formula & system & theory & remark & result \\
\hline
a-SiO$_{2}$ with a surface OH coverage of 4.1 per nm² & reaction [C2H3O2]* + Ru(dmbd)(CO)3 → [C2H3O2]Ru(dmbd)(CO)2* + CO (Ru(dmbd)(CO)3 = tricarbonyl(2,3-dimethylbutadiene)ruthenium) at a full inhibitor layer of acetic acid (bound by AcOH + OH* → C2H3O2* + H2O; 3.4 per nm²), less one molecule per cell,, 1.45 nm² cell, gas at 10 Pa & transition-state theory on r2SCAN+rVV10 & not checked against measurements; an unconfirmed saddle; one patch of a glass that a learned potential made; the slab has a lower form; with estimated vibrations & log10 of the net turnover frequency in s⁻¹ at 150 °C, neglecting competing reactions -13.0; log10 of the net turnover frequency in s⁻¹ at 250 °C, neglecting competing reactions -10.7; log10 of the net turnover frequency in s⁻¹ at 350 °C, neglecting competing reactions -9.0 \\
β-Si$_{3}$N$_{4}$(0001) slab carrying 6.0 OH and 6.0 NH surface groups per nm² & reaction O-H* + HfCp2Me2 → O-Hf(C5H5)Me2* + CpH (HfCp2Me2 = bis(cyclopentadienyl)dimethylhafnium), 1.50 nm² cell, gas at 10 Pa & transition-state theory on optB88-vdW//r2SCAN+rVV10 & r2SCAN+rVV10 missed its lab check on sticking probabilities; the slab has a lower form; with estimated vibrations & log10 of the net turnover frequency in s⁻¹ at 150 °C, neglecting competing reactions -11.2; log10 of the net turnover frequency in s⁻¹ at 250 °C, neglecting competing reactions -9.4; log10 of the net turnover frequency in s⁻¹ at 350 °C, neglecting competing reactions -8.2; log10 of the net turnover frequency in s⁻¹ at 450 °C, neglecting competing reactions -7.3 \\